compound	system	functional	remark	d_avg of the bonds involved in the stretching mode [angstrom]
α-cristobalite SiO2(101) with 4.9 single silanols per nm²	band of the Al-O stretch of OH bonded to Al (one mode per cell) at the reacting site after the step Al-O-H* + HfCl4 → Al-O-HfCl3* + HCl (earlier: AlMe3 monomer binds at O-H and loses Me as CH4, then H2O replaces the grafted group's Me with OH, releasing CH4 (twice)), 1.6 nm² cell	PBEsol	the product may have lower forms	1.733
amorphous Si3N4 with 4.3 NH2 and 4.3 NH per nm²	band of the N-H stretch of NH bonded to Hf and Si (one mode per cell) at the reacting site after the step N-H* + HfCl4 → N-HfCl3* + HCl, 1.2 nm² cell	rev-vdW-DF2	one small patch, and a learned potential made the glass; the product may have lower forms	1.023